Calculated properties

palmierite-type strontium orthovanadate, negative charge carriers (e⁻)
functional: r2SCAN + spin-orbit coupling
Seebeck coefficient at 600 K (doping 1e+18 per cm³): -768 μV/K
Seebeck coefficient at 600 K (doping 1e+19 per cm³): -570 μV/K
Seebeck coefficient at 600 K (doping 1e+20 per cm³): -372 μV/K
Seebeck coefficient at 600 K (doping 1e+21 per cm³): -177 μV/K

monoclinic gallium(III) sulfide (Cc)
functional: r2SCAN
remark: signs depend on the cell's orientation
piezoelectric stress coefficient (e31): 0.06 C/m²
piezoelectric stress coefficient (e32): 0.10 C/m²
piezoelectric stress coefficient (e33): -0.05 C/m²
piezoelectric stress coefficient (e35): 0.01 C/m²

Ca2Al2Se5 (P-3m1), T/K = 300
functional: r2SCAN+rVV10
cubic forces at classical thermal displacements percent of harmonic: 19
four phonon percent of heat carrying phonons scattering: 8
tunnelling percent of conductivity: 1

MgInMoF6 (P-31c)
functional: r2SCAN+U and HSE06
static dielectric constant: 10.4

manganese(IV) selenite (P21/c), T/K = 600
functional: r2SCAN+U
frequency below which heat is carried (50%): 54 cm-1
frequency below which heat is carried (90%): 146 cm-1

K3GaO3 (C2/m), T/K = 300
functional: r2SCAN
cubic forces at classical thermal displacements percent of harmonic: 21
four phonon percent of heat carrying phonons scattering: 15
tunnelling percent of conductivity: 25

D019 Fe3Sn (P63/mmc)
functional: r2SCAN
compliances at 0 K (S11 + S12): 4.90 1/TPa
compliances at 0 K (S13): -1.51 1/TPa
compliances at 0 K (S33): 4.96 1/TPa

YIn(PO4)2 (I-4m2)
functional: r2SCAN
largest longitudinal e: 0.18 C/m²
largest longitudinal d: 1.2 pC/N
largest shear d: 2.8 pC/N
size of hydrostatic d: 0.0 pC/N
largest longitudinal g: 14.0 mV m/N
largest thickness coupling k2: 0.1 %

ZnSn2Se4 (C2)
functional: r2SCAN+rVV10 and r2SCAN
largest shear thickness coupling k2: 4.3 %
largest clamped film e31f: 0.41 C/m²
largest harvesting figure: 1.5 GPa

cubic KY3F10
functional: r2SCAN
mean on site force constant (K): 27 N/m
mean on site force constant (Y): 278 N/m
mean on site force constant (F): 103 N/m

MgAl2Se2S2 (R-3m), T/K = 300
functional: r2SCAN+rVV10
lattice thermal conductivity: 16 W/(m K)
isotopically pure lattice thermal conductivity: 17 W/(m K)
lattice thermal conductivity in 100 nm grains: 8.6 W/(m K)
lattice thermal diffusivity: 9.5 mm²/s
isochoric heat capacity: 1.63 MJ/(m³ K)
heat capacity weighted anharmonic linewidth percent of frequency: 0.98

Cs2LiY(BH4)6 (Fm-3)
functional: r2SCAN
nearest neighbours (B–H): 1.21 Å
nearest neighbours (Y–H): 2.29 Å
nearest neighbours (Li–H): 2.35 Å
nearest neighbours (Cs–H): 3.35 Å

SrIrIn2 (Cmcm)
functional: r2SCAN
mean phonon frequency (Sr): 108 cm-1
mean phonon frequency (Ir): 94 cm-1
mean phonon frequency (In): 112 cm-1

HgBeTe2 (Cm), holes
functional: r2SCAN + spin-orbit coupling
remark: The undoped crystal's own electrons and holes change the coefficient by 10 μV/K or more up to 10¹⁸ per cm³ at 900 K, and the second set's often at heavier doping and lower temperature too. Those values hang on the gap, and on giving electrons and holes the same relaxation time. r2SCAN usually makes a gap too narrow. HSE06 gives these bands a gap of 1.37 eV
highest power factor over relaxation time (with a coefficient of at least 100 microvolt per K, 300 K): 3.1 ×10¹⁰ W/(m K² s)
highest power factor over relaxation time (with a coefficient of at least 100 microvolt per K, 600 K): 14 ×10¹⁰ W/(m K² s)

C12H12GdNaO12 (C2221)
functional: r2SCAN+rVV10 and HSE06
strongest infrared line: 2912 cm-1
strongest infrared line's intensity: 7411 km/mol
total infrared intensity: 24660 km/mol
highest polar longitudinal frequency: 3723 cm-1

In2Te3 (Cc)
functional: r2SCAN + spin-orbit coupling
remark: The undoped crystal's own electrons and holes change the coefficient by 10 μV/K or more up to 10¹⁸ per cm³ at 900 K, and the second set's often at heavier doping and lower temperature too. Those values hang on the gap, and on giving electrons and holes the same relaxation time. r2SCAN usually makes a gap too narrow. HSE06 gives these bands a gap of 1.03 eV
undoped Seebeck coefficient (best conducting, 600 K): -94 μV/K
undoped Seebeck coefficient (best conducting, 900 K): -16 μV/K
undoped Seebeck coefficient (second, 600 K): -484 μV/K
undoped Seebeck coefficient (second, 900 K): -293 μV/K
undoped Seebeck coefficient (third, 600 K): -621 μV/K
undoped Seebeck coefficient (third, 900 K): -484 μV/K

ScPtP (Pnma)
functional: r2SCAN
percent change of axes for 1 percent of volume (a): 0.69
percent change of axes for 1 percent of volume (b): 0.15
percent change of axes for 1 percent of volume (c): 0.16

Ga3SiCN3 (Pm)
functional: r2SCAN
volume: 11.0 Å³ per atom

sodium tellurite (P21/c)
functional: r2SCAN
vibrational free energy (50 K): 52 meV/atom
vibrational free energy (100 K): 50 meV/atom
vibrational free energy (200 K): 37 meV/atom
vibrational free energy (298 K): 15 meV/atom
vibrational free energy (600 K): -92 meV/atom
vibrational free energy (1000 K): -289 meV/atom

ordered Sn0.5Ge0.25Si0.25 (I-42d), T/K = 300
functional: r2SCAN
lattice thermal conductivity within one 100 nm grain (a): 9.1 W/(m K)
lattice thermal conductivity within one 100 nm grain (b): 9.1 W/(m K)
lattice thermal conductivity within one 100 nm grain (c): 8.2 W/(m K)

Cs2NaVO4 (P21/m)
functional: r2SCAN
rms displacement at 298 K (Cs, a): 0.146 Å
rms displacement at 298 K (Cs, b): 0.138 Å
rms displacement at 298 K (Cs, c): 0.128 Å
rms displacement at 298 K (Na, a): 0.119 Å
rms displacement at 298 K (Na, b): 0.125 Å
rms displacement at 298 K (Na, c): 0.123 Å

θ-CuAl2 (I4/mcm)
functional: r2SCAN
vibrational free energy (50 K): 39 meV/atom
vibrational free energy (100 K): 37 meV/atom
vibrational free energy (200 K): 23 meV/atom
vibrational free energy (298 K): 0.0 meV/atom
vibrational free energy (600 K): -114 meV/atom
vibrational free energy (1000 K): -324 meV/atom

Mg2B2O5 (P-1), holes
functional: HSE06 + spin-orbit coupling
Seebeck coefficient at 600 K (doping 1e+18 per cm³): 789 μV/K
Seebeck coefficient at 600 K (doping 1e+19 per cm³): 591 μV/K
Seebeck coefficient at 600 K (doping 1e+20 per cm³): 392 μV/K
Seebeck coefficient at 600 K (doping 1e+21 per cm³): 192 μV/K

LaMnS3 (Pnma)
functional: r2SCAN
remark: has imaginary modes; may be too low, without LO-TO splitting
highest phonon frequency: 371 cm-1